| Crystal | System | Theory | Shortest bond length from Mn to the ligand's phosphoryl O [Å] | Longest bond length from Mn to the ligand's phosphoryl O [Å] | Shortest manganese–water bond length [Å] | Largest Mn–O$_{w}$ bond distance [Å] |
|---|---|---|---|---|---|---|
| [Mn(C$_{2}$H$_{4}$O$_{7}$P$_{2}$)(H$_{2}$O)$_{4}$]²⁻ in aqueous solution | octahedral, sextet, ligand bound by 2 phosphoryl O, protonated at alcohol O; ligand, in any protonation state: 1-hydroxyethane-1,1-diphosphonate | B3LYP-D4/C-PCM with no outer waters | 2.120 | 2.126 | 2.251 | 2.276 |